Task: estimate the B3LYP-D4/C-PCM result for the second transition state in the aqueous cleavage of the Si-N bond of Si(CH3)(NH2)2-NHSiH3 (a cluster model of SiCN) by HO2⁻ (keeping its O-O bond) (3 further explicit waters, etchant at 1 mol/L, associative path; at this point: H transfer).
Answer: Si-N distance (bond to the leaving group) 1.983 Å and magnitude of the imaginary frequency 1052 cm-1

Task: estimate the B3LYP-D4/C-PCM result for the first intermediate in the aqueous cleavage of the Si-N bond of Si(OSiH3)(NH2)2-NHSiH3 (a cluster model of silicon oxynitride) by HO2⁻ (keeping its O-O bond) (3 further explicit waters, etchant at 1 mol/L, associative path; at this point: adduct).
Answer: Si-N distance (bond to the leaving group) 1.742 Å

Task: estimate the B3LYP-D4/C-PCM result for the third transition state in the aqueous cleavage of the Si-N bond of Si(NHSiH3)(NH2)2-NHSiH3 (a cluster model of silicon nitride) by HF2⁻ with NH4⁺ (3 further explicit waters, etchant at 1 mol/L, its parts already together, associative path; at this point: Si-F forms).
Answer: Si-N distance (bond to the leaving group) 1.735 Å, magnitude of the imaginary frequency 79 cm-1, Si-F distance (forming bond) 2.558 Å and angle between the forming bond and the bond to the leaving group 167 degrees

Task: estimate the B3LYP-D4/C-PCM result for the first transition state in the aqueous cleavage of the Si-N bond of Si(OPO(OH)2)(OH)2-NHSiH3 (a cluster model of nitride in phosphoric acid) by water (helped by NH3) (3 further explicit waters, etchant at 1 mol/L, associative path; at this point: Si-O forms and H transfer).
Answer: Si-N distance (bond to the leaving group) 1.869 Å, magnitude of the imaginary frequency 113 cm-1, Si-O distance (forming bond) 2.440 Å and angle between the forming bond and the bond to the leaving group 174 degrees